Computed values

| Compound | Space group | System | Method | Result |
|---|---|---|---|---|
| AuSb$_{2}$ | Pnnm | - | AM05 | D(E) averaged from about 0.4 eV below to about 0.4 eV above E$_{F}$ 0.417 states/eV per atom |
| AuBa | P6$_{3}$/mmc | - | PBEsol | D(E) averaged from about 0.4 eV below to about 0.4 eV above E$_{F}$ 0.757 states/eV per atom; shear modulus (VRH average) 7.67 GPa; Young's modulus (Voigt–Reuss–Hill average) 20.49 GPa; elastic stiffness c11 56.03 GPa; elastic stiffness c12 36.03 GPa; elastic stiffness c13 6.88 GPa |
| MnFeAuAl3 | I4/mmm | - | SCAN+rVV10 | D(E) averaged from about 0.4 eV below to about 0.4 eV above E$_{F}$ 0.504 states/eV per atom; spin polarization around the Fermi energy -34.38 %; largest on-site spin moment 3.145 Bohr magnetons |
| PbSnNb$_{10}$ | C2/m | uniaxial [100] strain of -0.75% | r²SCAN | D(E) averaged from about 0.4 eV below to about 0.4 eV above E$_{F}$ 0.784 states/eV per atom; strain energy per atom 0.396 meV per atom; tension-positive uniaxial stress -1.034 GPa |
| Pt$_{3}$O$_{8}$ | R$\bar{3}$ | - | HSE06 | D(E) averaged from about 0.4 eV below to about 0.4 eV above E$_{F}$ 0.338 states/eV per atom |
| MgSc3Co2 | P4/mmm | - | optB88-vdW | D(E) averaged from about 0.4 eV below to about 0.4 eV above E$_{F}$ 0.682 states/eV per atom; spin polarization around the Fermi energy 12.26 %; largest on-site spin moment 0.630 Bohr magnetons |
| AgInAu$_{2}$Sr$_{2}$ | P1 | - | AM05 | D(E) averaged from about 0.4 eV below to about 0.4 eV above E$_{F}$ 0.509 states/eV per atom; SrAuAg–SrAuIn mixing energy (C2/m endmembers as reference) 10.28 meV per atom |
| L12 Ni$_{3}$Cr | - | - | HSE06 | D(E) averaged from about 0.4 eV below to about 0.4 eV above E$_{F}$ 0.626 states/eV per atom; spin polarization around the Fermi energy 12.36 %; largest on-site spin moment 3.216 Bohr magnetons |
| zinc-blende Sn$_{0.5}$Ge$_{0.5}$ | - | - | SOGGA | D(E) averaged from about 0.4 eV below to about 0.4 eV above E$_{F}$ 0.062 states/eV per atom; ΔH$_{mix}$ from the Fd$\bar{3}$m end members Ge and Sn 30.69 meV per atom |
| Al$_{4}$AgZnAu$_{4}$Sr$_{2}$ | C2/m | - | HSE06 | D(E) averaged from about 0.4 eV below to about 0.4 eV above E$_{F}$ 0.273 states/eV per atom |
| AgRh$_{2}$Ca$_{2}$ | C2/m | - | r²SCAN | D(E) averaged from about 0.4 eV below to about 0.4 eV above E$_{F}$ 0.660 states/eV per atom |
| Ga$_{9}$Mo$_{2}$Ti | Fmmm | - | r²SCAN | D(E) averaged from about 0.4 eV below to about 0.4 eV above E$_{F}$ 0.371 states/eV per atom |
| La2W4Pb2SiGeC2 | I4mm | - | HISS | D(E) averaged from about 0.4 eV below to about 0.4 eV above E$_{F}$ 0.301 states/eV per atom; La$_{2}$W$_{4}$SiGe$_{3}$C$_{2}$–La$_{2}$W$_{4}$Pb$_{3}$SiC$_{2}$ mixing energy (I4mm endmembers as reference) -38.23 meV per atom |
| ordered HfTe$_{1.5}$Se$_{0.5}$ | Cm | - | rVV10 | D(E) averaged from about 0.4 eV below to about 0.4 eV above E$_{F}$ 0.239 states/eV per atom; HfSe$_{2}$–HfTe$_{2}$ mixing energy (P$\bar{3}$m1 endmembers as reference) 6.654 meV per atom |
| Ta2NbW3 | P4/mmm | - | HSE06 | D(E) averaged from about 0.4 eV below to about 0.4 eV above E$_{F}$ 0.637 states/eV per atom |
| SrGaB2S3O3 | P1 | - | TM | D(E) averaged from about 0.4 eV below to about 0.4 eV above E$_{F}$ 0.187 states/eV per atom |
| PtNiMo$_{2}$Ti$_{8}$ | I4/mmm | - | HSE03 | D(E) averaged from about 0.4 eV below to about 0.4 eV above E$_{F}$ 1.082 states/eV per atom |
| La$_{3}$AsP | C2/m | - | HSE12 | D(E) averaged from about 0.4 eV below to about 0.4 eV above E$_{F}$ 0.461 states/eV per atom |
| GdLaMg2Pt4Sc4 | C2/m, #12 | - | HSE12s | D(E) averaged from about 0.4 eV below to about 0.4 eV above E$_{F}$ 0.618 states/eV per atom; spin polarization around the Fermi energy -1.34 %; largest on-site spin moment 7.219 Bohr magnetons |
| LiCuY$_{2}$C | P4/mmm | - | LDA | D(E) averaged from about 0.4 eV below to about 0.4 eV above E$_{F}$ 0.821 states/eV per atom |
| Au$_{2}$AgSF$_{2}$ | Immm | - | LDA | D(E) averaged from about 0.4 eV below to about 0.4 eV above E$_{F}$ 0.175 states/eV per atom |
| ordered TiGe$_{0.5}$Si$_{0.5}$ | Amm2 | - | SCAN | D(E) averaged from about 0.4 eV below to about 0.4 eV above E$_{F}$ 0.490 states/eV per atom |
| RuMnLaP$_{2}$ | I$\bar{4}$m2 | - | MS0 | D(E) averaged from about 0.4 eV below to about 0.4 eV above E$_{F}$ 0.545 states/eV per atom |
| WTa$_{2}$Ti | C2 | - | optB86b-vdW | D(E) averaged from about 0.4 eV below to about 0.4 eV above E$_{F}$ 1.125 states/eV per atom |